DFT results

PBEsol predicts that Mg at the Σ3 (111)[1-10] symmetric tilt grain boundary in bcc W (1.44 solute atoms per nm²) (remark: the same calculation in r2SCAN missed its lab check) has a segregation energy from its most stable site in bulk W (negative if bound) (most stable site) of -0.64 eV.